cesium thallium copper fluoride Cs₂TlCuF₆ [Fm3̄m, no. 225] by r2SCAN+rVV10 → magnetic moment 0.00 μB/atom
copper vanadium sulfide CuV₂S₄ [F4̄3m, no. 216] by DFT-PBEsol → largest atomic moment 0.32 μB, magnetisation 0.00 T, size of the spin polarisation at Fermi level 0.0 %
sodium barium bismuth hydride NaBa₂BiH₂ [Pnma, no. 62] by DFT-r2SCAN → density 4.65 g/cm³, cohesive energy 2.72 eV/atom
titanium chloride TiCl₂ [P3̄m1, no. 164] by DFT-HSE06 → volume 26.5 Å³/atom
ZnMn2N2 [I4/mmm] by DFT-r2SCAN → formation energy -0.33 eV/atom
potassium barium niobium oxide KBaNbO₄ [C2/m, no. 12] by DFT-HSE06 → calculated least direct gap 5.80 eV
rubidium manganese aluminum oxide RbMn₂AlO₆ [Cm, no. 8] by r2SCAN+rVV10 → volume 13.9 Å³/atom
double perovskite LiLa₂ReO₆ by DFT-r2SCAN → density 7.53 g/cm³, energy above competing phases 35 meV/atom, cohesive energy 6.26 eV/atom
sodium rhenium oxide NaReO₃ [P2₁/c, no. 14] by DFT-r2SCAN (remark: the magnetic order is undecided) → largest atomic moment 0.18 μB, magnetisation 0.10 T, size of the spin polarisation at Fermi level 49 %, lead of parallel spins over the best other order 0.0 meV per magnetic atom
potassium telluride K₉Te [P4/nmm, no. 129] by DFT-r2SCAN → formation energy -0.32 eV/atom
rubidium copper phosphide Rb₂CuP [Cmcm, no. 63] by DFT-PBE → formation energy -0.29 eV/atom
lithium iodide LiI [Fddd, no. 70] by DFT-PBE → formation energy -1.21 eV/atom [experiment: LiI (NaCl type, Fm-3m): formation enthalpy = -64.6 kcal/mol (298 K)]
cesium scandium chloride CsScCl₃ [P6₃/mmc, no. 194] by DFT-r2SCAN → bulk modulus 19 GPa
lanthanum osmium oxide LaOsO₄ [P2/c, no. 13] by DFT-r2SCAN → density 7.97 g/cm³, energy above competing phases 67 meV/atom, cohesive energy 6.13 eV/atom
Fe3Cr8S16 [P-4m2] by DFT-r2SCAN → volume 18.1 Å³/atom
BaNiSi2O6 [I4/mmm] by r2SCAN+U → magnetic moment 0.00 μB/atom